BaSrSbI (R3m, no. 160) was studied in HISS, where its elastic Debye temperature θ_D equals 158.9 K.
MgScNiCu (F-43m) was studied in r2SCAN, where its enthalpy of formation equals -0.25 eV atom⁻¹.
Within PET-OMat-S (machine-learned potential), InB3P2Sb2 (P3m1) is found to have a softest optical mode frequency at q = 0 (negative if unstable) of 56.53 cm⁻¹.
NbNiGe (P4/nmm) was studied in PBEsol, where its cell volume per atom equals 14.0 Å3/atom.